First-principles data

Q: What does r2SCAN+rVV10 give for the reaction [C11H19O2]* + Mo(CO)6 → [C11H19O2]Mo(CO)5* + CO at a full inhibitor layer of 2,2,6,6-tetramethyl-3,5-heptanedione (enol) (bound by Hthd + OH* → C11H19O2* + H2O; 1.4 per nm²) on amorphous SiO$_{2}$ film surface with an areal OH density of 4.1/nm² (lateral cell area: 1.45 nm²) (remark: an unconfirmed saddle; one patch of a glass that a learned potential made; the reference layer relaxed to a lower form; the slab has a lower form)?
A: The Mo–O distance between the reacting atoms in the transition state is 2.70 angstrom and the Mo–C distance between the reacting atoms in the transition state is 2.74 angstrom.